r²SCAN gives RuY2Zn3 (space group P21/m) an E_f of -0.40 eV per atom. r²SCAN+rVV10 gives CDy3Hg (space group Pm-3m) an E_f of -0.53 eV per atom. r²SCAN+rVV10 gives CoFeHO4 (space group C2/m) an E_f of -1.28 eV per atom. HSE06 gives Cl2O5Sc2Sr3 (space group Cmmm) an E_f of -3.17 eV per atom. r²SCAN+rVV10 gives InTe3Tl5 (space group P31m) an E_f of -0.31 eV per atom. Measurements on KHSO4 (mercallite, Pbca) find a formation enthalpy of -277.4 kcal/mol. r²SCAN gives potassium acid sulfate (space group Pna21) an E_f of -1.66 eV per atom. r²SCAN gives LiFePdF6 (space group P-31c) an E_f of -2.35 eV per atom. r²SCAN gives BiOsTcO6 (space group P-31c) an E_f of -1.34 eV per atom.